According to DD-PBE0 on HSE06 geometries, the (Ge_Si–Al_Si) defect complex in 4H-carborundum (4H polytype, charge 0, spin 1/2, on the hexagonal site of Si and the hexagonal site of Si, about C1 symmetry, nucleus: C with 4 Si at 1.89 to 1.90 Å, 3.0 Å from the atom with the most spin) (remark: probably depends on the cell's size) has a ¹³C isotropic hyperfine parameter a_iso of 5.30 MHz, a dipolar ¹³C hyperfine coupling constant T (A∥ = a_iso + 2T) of 8.21 MHz and a net unpaired spin inside the atomic Voronoi polyhedron of 0.073 electrons. At the PBEsol on HSE06 geometries level, a Mo_C center in diamond (carbon) (charge 0, spin 1, about Td symmetry, nucleus: C with 4 C at 1.53 to 1.55 Å, 4.38 Å from the atom with the most spin, mean of 12 alike) shows a ¹³C isotropic hyperfine parameter a_iso of 1.01 MHz, a dipolar ¹³C hyperfine coupling constant T (A∥ = a_iso + 2T) of 0.22 MHz and a net unpaired spin inside the atomic Voronoi polyhedron of 0.001 electrons.